DFT results

HfTa₂C₃ (C2/m, #12), Nb_Ta defect, 1 in every 10 substituted by PET-MAD-S 1.6 (machine-learned potential) → substitution energy 0.00 eV
BAlP₂ (P4̄m2, #115), Hg_Al defect, 1 in every 8 substituted by PBEsol+D3(BJ) (remark: doubtful: it includes the strain energy of another functional's geometry) → substitution energy 1.79 eV
SnSi4Ge5 (Cm), Sb substituting for Si (site 4 of 4), 1 in 12 by DFT-PBEsol → substitution energy 0.67 eV
LaAu (Cmcm), K substituting for La, 1 in 12 by PET-OMat-S (machine-learned potential) → substitution energy 1.45 eV